PBEsol+DMFT gives Rb2NaNbSe4 (space group #121) a largest lasting magnetic moment of any d shell in the paramagnetic regime of 0.058 μB and a maximum equal-time d-shell moment of 1.662 μB.

r2SCAN+rVV10 gives Nb2Mo2Se5Te3 (space group #156) a volume of 23 Å3/atom.

PET-OMAD-S (machine-learned potential) gives Ga6N2Sb3As (space group #1) a volume of 21 Å3/atom.

PBEsol gives SrAuZn2Ga (space group #44) a bulk modulus B0 of 67 GPa.

PBEsol predicts that NbCr2Si (space group #40) (remark: without LO-TO splitting) has a highest phonon wavenumber at q = 0 (without LO–TO splitting) of 388 cm⁻¹.

rVV10 predicts that BiSbSTe2 (space group P2/m) has a formation energy from the elements of -0.3 eV/atom.

r2SCAN+D3(BJ) gives Cs2K2OAt2 (space group I4/mmm) (remark: doubtful) a harmonic average of the effective mass of holes over crystal directions of 2.706 m₀.

DD-r2SCANH gives In2Br4ICl (space group Cm) a calculated smallest direct gap of 4.614 eV.

PBEsol predicts that Mg2Y3Zn (space group P-3m1) (remark: without LO-TO splitting) has a highest phonon wavenumber at q = 0 (without LO–TO splitting) of 241 cm⁻¹.

PET-OMAD-S (machine-learned potential) predicts that In2Ga4AsP3BiSb (space group #5) has a bulk modulus B0 of 58 GPa.

HSE06+D3(BJ) gives HfZr2S5Se (space group #156) a calculated band gap Eg of 1.1 eV.

r²SCAN predicts that Cd5S3Te2 (space group I-4m2) has a harmonic average of the effective mass of holes over crystal directions of 0.298 m₀.